DFT results

When Ni₅InSb in P4/mmm is calculated with r²SCAN, the interband imaginary permittivity ε″ at 3 eV is 8.3 and the interband imaginary permittivity ε″ at 5 eV is 7.0.